DFT results

1. UHf4N6 in Cmcm: r²SCAN+rVV10 atomic volume 12.3 A^3/atom
2. Hf2TiN3 in I4/mmm: DFT-r2SCAN atomic volume 11.0 A^3/atom